r²SCAN on r²SCAN+rVV10 geometries predicts that a C atom (in C4H9S; bonded to 2 H and 2 C; the lower in binding energy of 2 such) of reacted BuSH (split into C4H9S (on Mo) and H (on Mo)) on clean Mo(110) surface (adsorbed at an areal density of 0.89/nm²) (remark: other products may be lower) has a ground-state QTAIM charge of C of 0.06 e, a final-state partial charge on C from Bader analysis, including the charge of the core hole of -1.06 e and a screening electrons gained by the adsorbate with the core hole (Bader count, which overstates charge transfer) of 0.40.

HISS predicts that the point defect P_O in IGZO [P2/m, monoclinic] (ordered cation arrangement, at the O site with 2 Ga and 2 Zn nearest neighbours, mean distance 2.03 Å, net magnetization 0 μB in charge state +1 and 1 μB in charge state 0, metastable structure in charge state +1) (remark: one charge is never the lowest (negative U); such values missed their lab check) has an energy released on relaxing charge state +1 from the equilibrium geometry of charge state 0 to its own of 1.63 eV.

optB88-vdW on rev-vdW-DF2 geometries predicts that an ordered monolayer of the thiol C12H23F3S (R-SH → RS* + ½ H2, R = 12,12,12-trifluorododecyl) on bare Ru(0001) surface (grafting density 3.17 molecules/nm², 1 per simulation cell) (remark: this kind of calculation missed its lab check; such changes were mostly too negative; noisy by about 0.05 eV) has a ΔWF upon coating of -0.24 eV.

rev-vdW-DF2//r²SCAN+rVV10 predicts that the etch step (*O)(*Si)(*SiCl)SiCl + HCl(g) → (*Si)(*SiCl)SiCl2···*OH (HCl adding across the Si-O back bond; O inserted in one of its back bonds) on Si(100)-2×1 with the dangling bond of every dimer atom saturated by one Cl (simulation cell of 1.18 nm²) (remark: r2SCAN+rVV10 missed its lab check on barriers) has an activation energy from the adsorbed state of 1.12 eV, a ΔE‡ measured from the separated reactants of 0.97 eV, a reverse activation barrier of 0.04 eV and an overall Ea (max. rise from any state to a later state) of 1.12 eV.

DFT (r2SCAN) predicts that a dangling bond on an N atom bonded to three Ga, near Si3N4/polar-GaN interfaces (1.0 Å into the GaN from interface 2, the N face, (000-1), of GaN against Si3N4, total charge +1, reaction: N-H + H on an anion → bare N + H2) (remark: one path at one site in one model; the bonds that change differ from those named; the path dips below its start; a lower spin state wasn't relaxed; not checked against measurements) has an initial state energy (EIS) with respect to the isolated neutral DB, gaseous H2 and a hole at the GaN valence band edge of -4.43 eV.

TASK on r²SCAN+rVV10 geometries gives tetragonal-phase (P4mm) BaTiO3(001) with SrO-terminated SrMoO3(001) top and bottom contacts shorted together (ferroelectric thickness 17 cation layers, TiO2 terminal planes, cubic perovskite SrMoO3 contacts strained to match the film, ideally abrupt interfaces, one domain) (remark: the same calculation in HSE06 missed its lab check; carriers spilled into the film in r2SCAN+rVV10, so barriers and fields reflect a pinned band edge, not the interface) an n-type SBH (polarization away from the interface) of 0.25 eV, an n-type Schottky barrier with polarisation pointing towards the interface of -0.32 eV, a hole barrier height for polarization directed away from the interface of 2.36 eV and a hole SBH at the interface on the head side of the polarization vector of 2.92 eV.

optB88-vdW//rev-vdW-DF2 predicts that the reaction Ni(tmeda)Cl* → NiCl* + tmeda* on Al/Ni-terminated NiAl(110) (tmeda: tetramethylethylenediamine) (remark: the same calculation in rev-vdW-DF2 missed its lab check) has an intrinsic activation energy of the surface step, from the adsorbed reactant of 0.56 eV.

ωB97X-D3(BJ) gives gaseous C6H6 (name: benzene) a Hirshfeld group charge of each CH of 0.00 e.